At the PET-OMAD-S (machine-learned potential) level, ordered Ga<sub>0.25</sub>Al<sub>0.75</sub>N in I-42m, #121 (remark: without LO-TO splitting) shows an ω<sub>max</sub>(Γ) of 703 1/cm. According to N12, MgGaAlS<sub>3</sub>Te in P1, #1 has a mean atomic volume of 24 Å^3/atom. At the r2SCAN meta-GGA level, ordered Cd<sub>0.2</sub>Zn<sub>0.8</sub>Te in P3m1, #156 ((0001) plane strained biaxially by +1%) shows a lattice parameter along the a axis of 4.412 Å, a unit-cell edge length c of 35.95 Å, a ρ of 5.545 g/cm3, a mean nearest-neighbour (NN) spacing of 2.671 Å, a distance from cadmium to the closest atom in its first coordination shell of 2.787 Å and a maximum first-shell bond length around cadmium of 2.823 Å. At the r2SCAN+D3(BJ) level, ordered Ge<sub>0.5</sub>Si<sub>0.5</sub>C in P-4m2, #115 ((001) plane strained biaxially by +1.2%) shows a mean atomic volume of 11 Å^3/atom. At the rev-vdW-DF2 level, TaRh<sub>2</sub>Zn in Pmmm, #47 shows a density of states within about 0.2 eV of the Fermi energy of 0.517 states/eV per atom and an avg. Fermi velocity v<sub>F</sub> of 4.693 10⁵ m/s. At the r2SCAN+rVV10 level, CoNiAg4 in P4/mmm shows an E<sub>f</sub> of 0.3 eV/atom. At the DFT (PBEsol) level, Zn8Al in I4/mmm shows a lowest zone-center optical phonon frequency (negative if imaginary) of 76.54 1/cm. At the DFT (PBEsol) level, Ca<sub>4</sub>GeP in P4/mmm, #123 shows a mean atomic volume of 28 Å^3/atom.